free-standing (112) slab of tetragonal (P42/nmc) HfO2 with 8 cation layers, indexed on a 3.6 × 3.6 × 5.2 Å cell, with 1 × (O replaced by NH) on each face per 36 Å² cell
functional: r²SCAN+rVV10
remark: not checked against measurements; it may have no barrier to the lower form; only metastable
mean nearest-neighbor cation–anion distance in cation layer 1 from the surface (two-face average): 2.122 angstrom
mean nearest-neighbor cation–anion distance in cation layer 2 from the surface (two-face average): 2.104 angstrom
mean nearest-neighbor cation–anion distance in cation layer 3 from the surface (two-face average): 2.157 angstrom
mean nearest-neighbor cation–anion distance in cation layer 4 from the surface (two-face average): 2.125 angstrom

freestanding Hf0.5Zr0.5O2 membrane with (001) faces and 2 cation layers, derived from the polar oIII polymorph (Pca2_1), polar axis c, Hf and Zr in alternate planes, 1×2 cell, with 1 × (O²⁻ added on the positive face and O²⁻ taken off on the negative face) per 53 Å² cell, faces named by its polarization as cut
functional: r²SCAN+rVV10
remark: not checked against measurements; the film left that phase as it relaxed, and what it became depends on the search
layer-averaged bond length for cation layer 1 (layer 1 at the positive polar face): 2.070 angstrom
layer-averaged bond length for cation layer 2 (layer 1 at the positive polar face): 2.070 angstrom

6-cation-layer unsupported (101) slab of anatase TiO2 (space group I41/amd), 2×1 cell, bare
functional: r²SCAN+rVV10
remark: not checked against measurements
mean nearest-neighbor cation–anion distance in cation layer 1 from the surface (two-face average): 1.918 angstrom
mean nearest-neighbor cation–anion distance in cation layer 2 from the surface (two-face average): 1.943 angstrom
mean nearest-neighbor cation–anion distance in cation layer 3 from the surface (two-face average): 1.944 angstrom

vacuum-separated ZrO2 (001) slab containing 5 cation layers and constructed from the monoclinic structure (space group P21/c), bare
functional: r²SCAN+rVV10
remark: not checked against measurements
mean nearest-neighbor cation–anion distance in cation layer 1 from the surface (two-face average): 2.066 angstrom
mean nearest-neighbor cation–anion distance in cation layer 2 from the surface (two-face average): 2.126 angstrom
mean nearest-neighbor cation–anion distance in cation layer 3 from the surface (two-face average): 2.134 angstrom

free-standing wurtzite (P6_3mc) AlN(11-20) slab with 8 cation layers, bare
functional: r²SCAN+rVV10
remark: not checked against measurements
mean nearest-neighbor cation–anion distance in cation layer 1 from the surface (two-face average): 1.807 angstrom
mean nearest-neighbor cation–anion distance in cation layer 2 from the surface (two-face average): 1.883 angstrom
mean nearest-neighbor cation–anion distance in cation layer 3 from the surface (two-face average): 1.893 angstrom
mean nearest-neighbor cation–anion distance in cation layer 4 from the surface (two-face average): 1.887 angstrom